Simulation summary

Compound & Space group & Functional & Volume [Å³ per atom] \\
\hline
orthorhombic Ba₃O₆S & Cmc2₁ & r²SCAN & 20 \\
orthorhombic Ca₃SrN₂F₂ & Pmmn & HSE & 17 \\
tetragonal GeTe₂ & I4̄2d & r²SCAN+rVV10 & 34 \\
tetragonal MgLi₂GeTe₄ & I4̄2m & r²SCAN+rVV10 & 30 \\
tetragonal BiMgCs & P4/nmm & r²SCAN+rVV10 & 38 \\
orthorhombic ThCuCsSe₃ & Cmcm & r²SCAN & 31 \\
monoclinic Ir₂K₆O₉ & P2₁/c & r²SCAN & 18 \\
rhombohedral Mo₃Te₃I & R3̄ & r²SCAN & 27 \\